Simulation summary

According to r²SCAN on HSE06 geometries, the phosphorus-oxygen pair (P_Ge–O_i) in zinc-blende Si0.5Ge0.5 (space group #216) (an ordered alloy, charge 0, spin 1/2, about Cs symmetry, nucleus: P with 1 O at 1.59 Å and 3 Si at 2.31 to 2.32 Å, part of the defect and with the most spin) (remark: this charge is never the stable one; probably depends on the cell's size; sensitive to the k-mesh) has a Voronoi atomic spin population ρ of 0.114 electrons.
At the HSE06 on r²SCAN geometries level, Pmc21 MgZnO2 doped with 1.3×10^21 cm^-3 Mo on Mg sites (6.25% substitution) (ordered alloy, periodic array of neutral dopants, at the undoped r2SCAN lattice, site symmetry 1, no spin-orbit coupling) (remark: not checked against measurements; another form is close in energy, and other methods may prefer it) shows an E_F − E_C of 1.066 eV.
According to PBEsol, the nitrogen-tin pair (NGe–SnGe) in germanium (Ge) (at the measured lattice, charge -1, Cs symmetry, local vibrational mode: the 2nd highest of 2) (remark: the structure may be metastable in r2SCAN) has a harmonic vibrational frequency (64-site supercell, single k-point) of 493 1/cm.
At the r²SCAN level, a Ga atom (bonded to 5 O; 2.54 Å from the defect) at interstitial H (charge -1; as a hydroxyl; nearest metals Ga at 2.5 Å, In at 2.6 Å, In at 2.7 Å, Ga at 2.8 Å and In at 3.5 Å) in amorphous oxide of In and Ga in the atomic ratio 2:1 (remark: not checked against measurements; a learned potential made the glass; it may ionize in a larger cell; metals trap two of the electrons, and in HSE06 such forms are almost never as stable as charge +1; without the cell's charged background, about 0.2 eV higher per unit of positive charge; with the core hole its sign may differ) shows a Ga 1s BE shift (initial state only) vs. mean Ga BE of the defect-free film of -0.41 eV and a ΔE_B(Ga 1s, initial state) with respect to the same site in the defect-free cell of -0.21 eV.
According to HSE06 on r²SCAN geometries, an O atom (bonded to 3 In and 1 Zn; 3.39 Å from the defect) at interstitial H (charge +1; as a hydroxyl; nearest metals In at 2.5 Å, In at 2.6 Å, In at 2.6 Å, In at 2.7 Å and Ga at 2.8 Å) in a-In–Ga–Zn–O with cation ratio In:Ga:Zn = 4:1:1 (remark: such values missed their lab check; a learned potential made the glass) has a ¹⁷O C_Q of 1.86 MHz.
At the DD-r²SCAN level, the zinc-copper pair (Zn_Al–Cu_i) in sapphire (aluminium oxide) (most stable geometry for each charge state) (remark: not checked against measurements) shows a lowest eigenvalue of the elastic dipole tensor in charge state 0 (positive for lattice expansion) of 25.6 eV, a second-largest principal component of the elastic dipole tensor for charge state 0 (positive if the defect expands the lattice) of 25.6 eV and a P_1 in the 0 charge state (elastic dipole principal values ordered P_1 ≥ P_2 ≥ P_3, positive for dilatation of the crystal) of 28.0 eV.
At the PBEsol level, an isolated Bi adatom on Ti(0001) (remark: the program warned about an electronic state) shows a nearest-neighbor Ti distance at the lowest-energy site of 2.78 Å, a height h at the preferred adsorption site, above the top atom of the clean surface of 2.13 Å and an unsigned Hirshfeld spin moment of the adatom in its ground-state adsorption site of 0.01 μB.
At the PBEsol level, the band of the antisymmetric N-C stretch of CH3 bonded to N (mixed with the rock of CH3 bonded to N; 2 modes per cell) at the reacting site after the step Si-H* + Hf(NMe2)4 → Si-Hf(NMe2)3* + HNMe2 on 4H-SiC(0001):H (1 H per top Si) (lateral cell size 1.0 nm²) (remark: the product may have lower forms) shows a mean bond distance of the stretching bonds of 1.446 Å.
According to DD-r²SCAN, the magnesium-lithium pair (Mg_Si–Li_i) in α-quartz silicon dioxide (space group #154) (net magnetization 2 μB (q = +1), 1 μB (q = 0)) (remark: the spin is unsure; such values missed their lab check) has a free-to-bound emission linewidth at 0 K (electron capture in charge state +1) of 0.75 eV and an emission FWHM at 0 K for hole capture in charge state 0 of 0.73 eV.
According to RPBE at r²SCAN's lattice, the gallium-hydrogen pair (Ga_Ti–H_i) in rutile titania (space group #136) (charge 0, C1 symmetry, local vibrational mode: the highest of 2, mainly a stretch of O-H) (remark: the perfect host has unstable modes in r2SCAN) has a harmonic wavenumber of 3456 1/cm.
According to optB88-vdW//rev-vdW-DF2, adsorbed cyclo[CH2CH2CH2CH2CH2] on Al-terminated ZrAl3(110) in the D0₂₃ structure (remark: the same calculation in rev-vdW-DF2 missed its lab check) has an adsorption energy (negative values indicate binding) of -0.48 eV and a ΔE_form (ref. CH4(g) and H2(g)) of 3.00 eV.
At the CCSD(T)//ωB97X-D3(BJ) level, the gas-phase dissociative electron attachment e⁻ + MoMe6 → MoMe5 + CH3⁻ (remark: not checked against measurements) shows a 0 K thermochemical threshold energy of 1.04 eV.
According to G0W0@ωB97X-D3(BJ)//ωB97X-D3(BJ), gaseous Ni(CO)3(NMe3) (name: tricarbonyl(trimethylamine)nickel) (remark: not checked against measurements) has a BE of occupied level 7 (levels counted from the highest, degeneracies grouped) of 14.2 eV, a BE of occupied level 8 (levels counted from the highest, degeneracies grouped) of 14.7 eV, a BE of occupied level 9 (levels counted from the highest, degeneracies grouped) of 15.4 eV, a BE of occupied level 10 (levels counted from the highest, degeneracies grouped) of 16.7 eV, a BE of occupied level 11 (levels counted from the highest, degeneracies grouped) of 17.1 eV and a BE of occupied level 12 (levels counted from the highest, degeneracies grouped) of 18.4 eV.
At the PBEsol level, randomly placed interstitial O atoms in Ni2Al3 (space group #164) (12.0 per 100 lattice sites, begun near sites of Ni, with those atoms pushed between the sites instead) (remark: not fully relaxed) shows a typical O–O NN distance of 2.88 Å, a typical d_NN(O→Ni) of 3.14 Å, a typical d_NN(O→Al) of 1.85 Å, a typical Ni–Ni NN distance of 2.71 Å, a typical d_NN(Ni→Al) of 2.41 Å and a typical Al–Al NN distance of 2.71 Å.
According to HSE06 on r²SCAN+rVV10 geometries, barium-doped Hf0.5Zr0.5O2 in the polar Pca2_1 phase, Ba on 3.12% of cation sites with compensating V_O on 1.56% of O sites ((111)-oriented film at +2% epitaxial strain, biaxial, one Zr16Hf15BaO63 special quasirandom structure, uniform switching in which polar layers become spacers and vice versa) (remark: not checked against measurements; may be too low, as this method's own top may lie elsewhere; another path to the same state is lower) has a switching barrier E_b of 35.2 meV per formula unit.
At the HSE06-D3(BJ)//r²SCAN+rVV10 level, the etch step SF6(g) → 2 F (each on 1 Si) + SF4 (near the surface, with no covalent bond to it), with the surface's Si-Si parted (SF6 breaking its S-F bond) on Si(111)(2×2) surface reconstructed with adatoms and rest atoms, no adsorbates (lateral cell area of 1.54 nm²) (remark: not checked against measurements) shows an adsorption energy of the reactant in the initial state, negative when bound of -0.27 eV and a reaction energy referenced to the separated reactants of -4.25 eV.